Computed values

Formula	Symmetry	System	Functional	Result
Na₆CrS₄	P6₃mc, #186	ferromagnetic (0001) planes stacked antiferromagnetically	SCAN+rVV10	largest single-site spin moment (m_max) 3.544 μB
Sc₂Hf₂Pd₉Pt₃	I4/mmm, #139	-	r²SCAN	average DOS within approximately ±0.4 eV of the Fermi level 0.460 states/eV per atom